gallium mononitride (P6_3mc), hexagonal wurtzite, shear plane (11-22), shear direction [-1-123], cell otherwise free to deform | r2SCAN | shortest interatomic distance d(Ga–N) at the highest stress for pairs that were neighbours before straining: 1.91 Å | longest Ga-N distance at maximum stress among pairs that are neighbours in the undeformed lattice: 2.04 Å
gaseous Ga(iPr-fmd)3, iPr-fmd: N,N'-diisopropylformamidinato | PBE0-D3(BJ) | r_min(Ga–N), centre to ligand: 2.053 Å | longest gallium-nitrogen distance from centre to ligand: 2.102 Å | IAO charge on the central Ga: 0.86 e | Bader charge of the central Ga atom: 1.85 e
gaseous Ga(triaz), triaz: 1,3-diisopropyltriazenido | PBE0-D3(BJ) | r_min(Ga–N), centre to ligand: 2.150 Å | longest gallium-nitrogen distance from centre to ligand: 2.157 Å | IAO charge on the central Ga: 0.26 e | Bader charge of the central Ga atom: 0.66 e
gaseous [Ga(NMe2)3]2 | PBE0-D3(BJ) | r_min(Ga–N), centre to ligand: 1.848 Å | longest gallium-nitrogen distance from centre to ligand: 2.026 Å | IAO charge on the central Ga: 0.91 e | Bader charge of the central Ga atom: 1.72 e | distance between the two central atoms: 2.889 Å